* In₄PAs₃ (010) surface (Cm), 6.4 Å film: r²SCAN E_vac − E_VBM 5.2 eV
* HfSn2Se6 (P-31m), sheet, 2 layers: HSE12s E_vac − E_VBM 6.8 eV
* CoRaO₆At (112̄0) surface (P312), 5.2 Å film: r²SCAN+rVV10 E_vac − E_VBM 5.7 eV
* Hg₂Cd₃S₂Te₃ (112̄0) surface (R3m), 4.4 Å film: HSE E_vac − E_VBM 5.9 eV
* InSb₂S₄F, arsenic at the antimony position (As_Sb) (5-fold site) in a sheet, 1 in 8: EV93 (remark: doubtful) E_vac − E_VBM 5.6 eV
* Cu₂Ca₂AsSb (112̄0) surface (P6̄m2), 4.3 Å film: GGA-PBEsol E_vac − E_VBM 4.0 eV
* Zr3N4 (R-3m), (11-20) surface, 8.5 Å film: HLE16 E_vac − E_VBM 4.1 eV
* PbIn₂F₄ (I4/mmm), free-standing 2D crystal, 1 layer: rVV10 E_vac − E_VBM 5.5 eV
* V₂TiBaO₈ (101̄0) surface (P3̄m1), 9.5 Å film: r²SCAN+D3(BJ) E_vac − E_VBM 7.5 eV
* KPb2C2O6F (P63/mmc), sheet, 1 layer: LDA E_vac − E_VBM 5.5 eV
* InSbTe₃ (Pnma), free-standing 2D crystal, 2 layers: BEEF-vdW E_vac − E_VBM 5.2 eV
* MgCN2 (R-3m), (11-20) surface, 8.2 Å film: SCAN E_vac − E_VBM 5.5 eV